Computed values

When the reaction SiH2Cl2* → SiHCl2* + H* on Ni-terminated δ-Ni2Si(100) (axes b < a < c) precovered with 5.7 Cl per nm² (1.05 nm² cell) is calculated with rev-vdW-DF2, the TS Si···H distance (bond cleavage) is 2.39 angstrom, the absolute value of the transition-state imaginary frequency, frozen slab is 351 cm⁻¹, the transition-state net Bader charge of the adsorbate is 0.01 e and the ΔZPE‡ (forward) is -0.06 eV.
We ran r²SCAN+rVV10 on a Cd substitutional on Ge (Cd$_{\mathrm{Ge}}$) in Ge$_4$Se$_3$S (space group P$\bar{1}$, triclinic) (chemically ordered alloy, 2i lattice site, coordination shell of 1 S and 2 Se with mean radius 2.53 Å) and found that its Q$_{Bader}$(Cd), q = 0 is 0.86 e.
When Zn on Si's site in 3C-SiC (space group F-43m) (3C polytype, charge -1, spin 1/2, about C3v symmetry, nucleus: Si with 4 C at 1.88 to 1.89 Å, 3.43 Å from the atom with the most spin, mean of 3 alike) is calculated with r²SCAN on HSE06 geometries (remark: the isotropic part lacks core polarization), the ²⁹Si isotropic hyperfine coupling constant is 3.83 MHz and the anisotropic ²⁹Si hyperfine constant b (A∥ = a + 2b) is -0.31 MHz.
We ran r²SCAN on a freestanding [2$\bar{1}$$\bar{1}$0]-oriented nanowire, 0.81 nm in diameter, of Ta$_2$N (space group P$\bar{3}$m1, trigonal) (modeled as a periodic Ta$_8$N$_4$ cell of 12 atoms) (remark: magnetic here, unlike the bulk, perhaps spuriously) and found that its density of states at the Fermi level is 0.550 states/(eV atom).
We ran r²SCAN+rVV10 on the etch step CCl4(g) → CCl3 (near the surface, with no covalent bond to it) + Cl (on 1 W), where the CCl3 is held as a cation (CCl4 breaking its C-Cl bond) on pristine monoclinic WO$_3$(001) (cell area 1.08 nm²) (remark: the saddle may be that of another motion) and found that its interatomic Cl-C distance in the activated complex (bond cleaved by the reaction) is 3.31 angstrom and its ω$_{imag}$ at the TS, lower bound on its absolute value is 71 cm⁻¹.
When Sn on Ga's site near the interface of amorphous SiO2 on amorphous InGaZnO4 (model 2) (2.5 Å into the amorphous InGaZnO4 from interface 1, at a site bonded to 4 O) is calculated with TASK (remark: one site in one model; shallow levels aren't counted; includes a wider rearrangement of the stack), the only stable charge state within the gap of amorphous InGaZnO$_4$ is 1 e.
When Pt on Zr's site in monoclinic ZrO2 (space group P21/c) (charge -1, spin 1/2, about C1 symmetry, nucleus: Zr with 7 O at 1.99 to 2.32 Å, 3.97 Å from the atom with the most spin) is calculated with PBEsol on HSE06 geometries (remark: hardly checked against measurements for such a metal; this charge is never the stable one; the isotropic part lacks core polarization), the Zr-91 spin-dipolar hyperfine constant A$_{dip}$ (A∥ = A$_{iso}$ + 2A_dip) is -1.57 MHz.
When C on O's site next to Y on Al's site in α-Al2O3 (space group R-3c) (charge +1, spin 1/2, about C1 symmetry, nucleus: O with 3 Al at 1.83 to 2.12 Å and 1 Y at 2.22 Å, 2.57 Å from the atom with the most spin) is calculated with HSE (remark: a lower, rearranged state exists), the ¹⁷O A-tensor eigenvalue of smallest magnitude is -8.89 MHz, the ¹⁷O A-tensor eigenvalue of intermediate magnitude is -9.03 MHz, the ¹⁷O A-tensor eigenvalue of largest magnitude is -30.3 MHz and the core-polarisation term of the isotropic ¹⁷O HFCC is 5.33 MHz.
We ran rev-vdW-DF2 on the splitting of adsorbed HCN into adsorbed CN and one hydrogen adatom on Si-terminated Mo$_3$Si(110) with silicon predeposited at an areal density of 17.7 atoms/nm² (A = 1.35 nm²) (remark: this method missed its lab check on clean surfaces' barriers; the surface itself rearranges; the search may have missed a lower arrangement of the layer; the clean surface was searched harder than the layer; the saddle is mainly another motion than the bond's breaking) and found that its transition-state destabilization relative to the clean surface, both energies referenced to the gas (positive = less stable) is 0.60 eV.
We ran PBE0-D3(BJ)//ωB97X-D3(BJ) on the gas-phase protolysis Pt(MeCp)(CH3)I2 + HI → Pt(MeCp)I3 + CH4 (remark: the same calculation in ωB97M-V missed its lab check on activation energies) and found that its H(TS) − H(separated reactants) at 298 K on the singlet (S = 0) surface is 116.5 kJ/mol.
When a V_N–F complex near the SiO$_2$/polar GaN interface (at a depth of 5.9 Å in GaN, measured from interface 2 between its N face (000$\bar{1}$) and SiO$_2$) is calculated with HSE (remark: one site in one model), the spin-only total magnetic moment of the supercell, charge state +1 is 1 Bohr magnetons, the d(F–Ga), shortest bond of the F atom, q = +1 is 2.046 angstrom, the IAO charge of the F atom, charge state +1 is -0.42 e and the peak single-atom spin from Hirshfeld population analysis, on Ga, in the +1 charge state is 0.34 Bohr magnetons.
We ran harmonic transition-state theory on RPBE//rev-vdW-DF2 on AlCl2F* → AlCl2* + F* on an IrAl(110) slab (Al/Ir-terminated) with a preadsorbed F coverage of 11.7 nm⁻² (lateral cell area: 1.02 nm²) (remark: the surface itself rearranges; an adsorbed state may be short-lived; the layer has a lower arrangement that the search missed; the layer rearranges into a higher form than its reference, and a lower one may exist; may include a further rebuilding of the surface; only an estimate, as no saddle converged; may be too fast, as any rise to the separated fragments isn't counted) and found that its 200 °C forward rate constant, log10(k/s⁻¹) is -0.4, its 300 °C forward rate constant, log10(k/s⁻¹) is 2.1 and its 400 °C forward rate constant, log10(k/s⁻¹) is 3.8.
When antipolar orthorhombic (Pbca) Hf0.75Zr0.25O2 with Ca on 3.12% of the cation sites and compensating vacancies on 1.56% of the O sites (stress-free, one quasi-random Hf23Zr8CaO63 cell) is calculated with r²SCAN+rVV10 (remark: not checked against measurements), the minimum pseudocubic lattice parameter is 5.006 angstrom, the intermediate axis length of the pseudocubic unit cell is 5.079 angstrom and the longest edge of the pseudocubic cell is 5.236 angstrom.
When iron at the coincidence interface joining Ru(0001) to β-Si$_3$N$_4$(0001) (solute replacing Ru, d = 3.1 Å from the interface plane, solute density 1/1.58 nm⁻², coincidence cell 25:3, twist 30°, ε(Si$_3$N$_4$) = 2.6%, 2.6%) is calculated with r²SCAN (remark: not checked against measurements; an idealized interface, with no sites tried inside the Si3N4), the impurity segregation energy with respect to the substitutional position in bulk Ru (negative = attractive) is -0.14 eV.
When Pb-doped Sr$_4$Ti$_3$O$_{10}$ (Ruddlesden-Popper phase, 1 Sr replaced per 2 formula units) (stress-free, space group P1, the ideal Ruddlesden-Popper cell's axes a ≤ b, single domain at 0 K and fixed strain) is calculated with r²SCAN+rVV10 with PBEsol's Born charges and ε∞ (remark: this method missed its lab check; functionals disagree over twofold along one direction; the cell is polar, so this may be a frozen ferroelectric's response), the isotropic average of the static dielectric tensor is 193, the static k-value in the a direction is 312, the total (electronic + ionic) dielectric constant along b is 207 and the zero-frequency relative permittivity for E ∥ c is 58.8.
When the gas-phase ligand exchange MoH3Cl2 + AlH3 → MoH4Cl + AlH2Cl is calculated with collision-limit rate theory on PBE0-D3(BJ)//ωB97X-D3(BJ) (remark: not checked against measurements; no saddle was found, and the real rate may be far lower; the pair may lose H2 instead; one step's saddle wasn't found in DFT; the pair may be trapped as a complex), the log10 of an upper bound on the high-pressure-limit rate coefficient in cm³ molecule⁻¹ s⁻¹ at 100 °C is -9.4, the log10 of an upper bound on the high-pressure-limit rate coefficient in cm³ molecule⁻¹ s⁻¹ at 200 °C is -9.3, the log10 of an upper bound on the high-pressure-limit rate coefficient in cm³ molecule⁻¹ s⁻¹ at 300 °C is -9.3 and the log10 of an upper bound on the high-pressure-limit rate coefficient in cm³ molecule⁻¹ s⁻¹ at 400 °C is -9.3.
We ran r²SCAN+rVV10 on wurtzite ZnO containing 8.33 at.% cadmium relative to total cations ((0001)-oriented film at -1% biaxial strain, single Zn$_{44}$Cd$_4$O$_{48}$ special quasirandom structure) and found that its average Born effective charge of Zn perpendicular to the c axis is 2.09 e, its mean Born effective charge of zinc parallel to the c axis is 2.16 e, its average Born effective charge of Cd perpendicular to the c axis is 2.19 e, its mean Born effective charge of cadmium parallel to the c axis is 2.26 e, its average Born effective charge of O perpendicular to the c axis is -2.10 e and its mean Born effective charge of oxygen parallel to the c axis is -2.17 e.
We ran r²SCAN on hydrogen-occupied oxygen vacancy (one H) in a-In-W-Zn-O, metal atomic ratio In:W:Zn = 3:1:2 (charge: 0, H–Zn bond: 1.67 Å, H–In bond: 1.80 Å, nearest O to H: 2.43 Å) (remark: a learned potential made the glass) and found that its H Bader charge is -0.41 e.
When a C atom (in C6H16NSi; bonded to H, N and 2 C; C-N 1.52 Å, C-C 1.53 Å) of reacted SiH3(NiPr2) (split into C6H16NSi (on Ga and O) and H (on Ga)) on bare β-Ga2O3(010) (coverage 0.73 per nm²) is calculated with r²SCAN ΔSCF on r²SCAN+rVV10 geometries (remark: not checked against measurements; the surface is metastable, as it has a lower form; other products may be lower), the core-level C 1s binding-energy shift (relative to C bonded to H, N and 2 C in gaseous SiH3(NiPr2)) is 0.36 eV, the initial-state part of the C 1s shift (relative to C bonded to H, N and 2 C in gaseous SiH3(NiPr2)) is 1.48 eV and the final-state (screening) part of the C 1s shift (relative to C bonded to H, N and 2 C in gaseous SiH3(NiPr2)) is -1.12 eV.
When a Si atom (bonded to 4 O at 1.59 to 1.65 Å; 3.3 Å from the defect's centre; 2.0 Å into the amorphous SiO2 from the interface) at a Si dangling bond (backed by three C) (charge 0; spin moment 1 μB; 0.4 Å into the 4H-SiC from the interface) in a stack of SiO$_2$/4H-SiC(1$\bar{1}$00) is calculated with PBEsol ΔSCF on HSE06 geometries (remark: atoms' shifts narrowly missed their lab check; one small model of the interface; the frozen core made Si's shifts 12% too large in test molecules; includes this model's interface dipole), the Si 2p binding energy shift due to initial-state effects, relative to the line averaged over the 4H-SiC interior before the defect is introduced is 0.75 eV and the core-hole relaxation contribution to the Si 2p chemical shift vs. the defect-free 4H-SiC interior average is 1.08 eV.
We ran ωB97M-V/SMD//B3LYP-D4 on the breaking of the Si–N bond of the silicon nitride model cluster Si(NH$_2$)$_2$(OH)–NHSiH$_3$ by NH$_2$OH in water, NH$_2$OH attacking with its O (extra explicit H2O: 3, etchant: 1 M, path: second alternative to the lowest found, mechanism: associative) (remark: this method missed its lab check; rough, as a constrained structure stands in for a saddle; ωB97M-V's Si-N barriers are far below those from measured etch rates) and found that its ΔG‡ at 25 °C (maximum rise in G from the reactants or any prior minimum) is 71.0 kJ/mol.
When the dissociation of adsorbed H$_2$O into adsorbed OH and H on Ir(111) at an EtCp precoverage of 1.9 nm⁻² (A = 1.61 nm²) is calculated with harmonic transition-state theory on r²SCAN+rVV10//rev-vdW-DF2 (remark: the same calculation in rev-vdW-DF2 missed its lab check on clean surfaces' barriers), the 200 °C forward rate constant, log10(k/s⁻¹) is 5.5, the 300 °C forward rate constant, log10(k/s⁻¹) is 6.4, the 400 °C forward rate constant, log10(k/s⁻¹) is 7.1, the base-10 logarithm of the per-site reverse rate constant in s⁻¹ at 300 °C and unit coverages is 8.5 and the log10 of the unblocked reaction probability per gas-surface encounter at 300 °C (no blocking by the layer) is -3.2.
We ran r²SCAN on an O atom (bonded to 1 In, 1 Ga and 1 Zn; 3.20 Å from the defect) at an O vacancy (charge +2; the missing O was bonded to 2 Ga and 1 Zn; nearest metals Zn at 2.0 Å, Ga at 2.3 Å, Ga at 2.6 Å, In at 3.0 Å and Ga at 3.7 Å) in amorphous In-Ga-Zn oxide (In:Ga:Zn = 1:4:1) (remark: not checked against measurements; a learned potential made the glass; includes a lasting rearrangement of the glass; without the cell's charged background, about 0.2 eV higher per unit of positive charge; with the core hole its sign may differ) and found that its initial-state contribution to the O 1s binding energy shift from the average over O atoms in the defect-free film is -0.77 eV and its initial-state O 1s core-level binding energy shift relative to the same atom in the defect-free structure is -0.11 eV.
When an isolated Pd atom on 2×1-reconstructed Si(100) with each dimer atom capped by one H is calculated with transition-state theory on r²SCAN+rVV10 (remark: this method missed its lab check on barriers; the adatom is metastable, as it's lower once it enters or rearranges the surface), the per-path rate constant for hopping in the direction with the second-lowest barrier at 25 °C is 3200 s⁻¹, the per-path rate constant for hopping in the direction with the second-lowest barrier at 100 °C is 200000 s⁻¹, the per-path rate constant for hopping in the direction with the second-lowest barrier at 250 °C is 2.2e+07 s⁻¹ and the per-path rate constant for hopping in the direction with the second-lowest barrier at 400 °C is 3.1e+08 s⁻¹.